DFT results

| Compound | Space group | Method | Formation energy from the elements [eV atom⁻¹] |
|---|---|---|---|
| ZrHfBr7Cl | P1, no. 1 | PBE+D3(BJ) | -1.68 |